Within DFT-PBE, ordered PbHf₀.₅Ti₀.₅O₃ in P4mm (remark: doubtful) is found to have an electron effective mass of 1.03 m₀.

Within DFT (r2SCAN), Sc2InAl2N5 in C2/m is found to have an electron effective mass of 0.49 m₀.

Within rSCAN, Ga2Al3Sb5 in Imm2 (-2.25% biaxial strain in the (100) plane) is found to have an electron effective mass of 0.17 m₀.

ordered Mg₀.₂₅Cd₀.₁₂₅Zn₀.₆₂₅O in Cm (-0.5% equibiaxial strain in (001)) was studied in DFT-PBEsol, where its electron effective mass equals 0.18 m₀.

Within PBE+U, ordered Mg₀.₅Zn₀.₅SnO₃ in R3 (under 8 GPa) is found to have an electron effective mass of 0.26 m₀.

Within DFT-PBEsol, a two-dimensional crystal of MnBiSbTe₄ is found to have an electron effective mass of 0.70 m₀.

ordered AlSe₀.₅S₀.₅ in P6̄m2 (+4.5% (0001) biaxial strain, out-of-plane dimension fixed) was studied in PBEsol+D3(BJ) (remark: doubtful), where its electron effective mass equals 0.69 m₀.

norsethite BaMgC₂O₆ in R3̄c was studied in DFT-PBE, where its electron effective mass equals 1.08 m₀.

La₃ScO₆ in R3 was studied in DFT-PBEsol, where its electron effective mass equals 0.77 m₀.

Within DFT-PBE, Al₃As₂Sb in Cm is found to have an electron effective mass of 0.10 m₀.

ordered Cd₀.₅Hg₀.₅I₂ in P4̄m2 was studied in PBE+D3(BJ), where its electron effective mass equals 0.23 m₀.

Within DFT-PBE, GeHf2N4 in Pm (remark: doubtful) is found to have an electron effective mass of 0.42 m₀.

TiGeSi2O8 in P3m1 was studied in DFT (r2SCAN) (remark: doubtful), where its electron effective mass equals 4.88 m₀.

Measurements on unstrained SiC (15R, R3m) find an electron mass of 1 m_e. 15R-carborundum in R3m (uniaxially strained by +1% along [0001]) was studied in DFT-PBEsol, where its electron effective mass equals 0.35 m₀.

Within DFT-PBE, Mg₂BVO₆ in R3 (uniaxially strained by -4.5% along [112̄0]) is found to have an electron effective mass of 3.25 m₀.

Within DFT-PBEsol, ScGaN2 in P3m1 is found to have an electron effective mass of 0.21 m₀.

Within GLLB-SC, Sn2GeSi3N8 in Pm is found to have an electron effective mass of 0.35 m₀.

orthorhombic ZnGeN2 in Pna21 (+1.2% biaxial strain in the (010) plane) was studied in DFT-PBE, where its electron effective mass equals 0.16 m₀.

Within DFT-PBEsol, ordered InGa₀.₅Al₀.₅O₃ in P6̄m2 (-0.75% equibiaxial strain in (0001)) is found to have an electron effective mass of 0.24 m₀.

HfSiC₂ in P3m1 (-1% equibiaxial strain in (112̄0)) was studied in PBE+SOC (remark: doubtful), where its electron effective mass equals 0.54 m₀.

Within SCAN, SrGeCO in P3m1 is found to have an electron effective mass of 0.15 m₀.

Within DFT (r2SCAN), MgGa₂PbO₆ in R3̄ (under 3 GPa) is found to have an electron effective mass of 0.32 m₀.

scandium orthoaluminate in R3 (-1.5% equibiaxial strain in (0001)) was studied in DFT (LDA) (remark: doubtful: the k-points may have missed a band edge, or a crossing of bands), where its electron effective mass equals 2.52 m₀.

In experiments on unstrained AlAs (F-43m), the electron mass is 0.71 m_e (density-of-states, X minimum). Within DFT-PBE, zinc-blende aluminium arsenide in F4̄3m (+2.4% axial strain along [001] at fixed cross-section) is found to have an electron effective mass of 0.34 m₀.